DFT results

[r2SCAN+D3(BJ)] InGaSe2, sheet, two monolayers in the same orientation, selenium above selenium (remark: doubtful): ionization energy = 5.70 eV
[DFT-HSE06] MgNbFeCo in P4/nmm, 1 + 1 superlattice: density of states within about 0.4 eV of the Fermi level = 0.117 states/eV per atom